Calculated properties

r²SCAN ΔSCF on r²SCAN+rVV10 geometries run on clean m-HfO2(001), surface Hf atom (bonded to 6 O, and to S of the adsorbate; 1.0 Å below the adsorbate-free surface's top heavy atom) beside reacted EtSH (split into C2H5S (on Hf) and H (on O)), areal coverage of 0.95 per square nanometer (remark: its lab check passed, but had no case like this; the surface is metastable, as it has a lower form; its calibration, in a metal, may not carry over; other products may be lower; less sure for a transition metal in a compound) finished: Hf 4f7/2 core-electron binding energy (CEBE) from the adsorbate-free substrate's vacuum level on a scale anchored to one measured line = 22.26 eV